Q: What does LAK on r2SCAN geometries give for an O atom (bonded to 3 In; 3.72 Å from the defect) at interstitial H (charge -1; as H on metal; nearest metals Ga at 1.8 Å, In at 1.8 Å, Zn at 2.9 Å, In at 3.0 Å and In at 3.3 Å) in amorphous In-Ga-Zn-O (In:Ga:Zn = 3:1:2) (remark: such values missed their lab check; a learned potential made the glass; usually not the lowest form at this charge; the sign means little, as η is near 1)?
A: The ¹⁷O QCC (C_Q) is 2.89 MHz.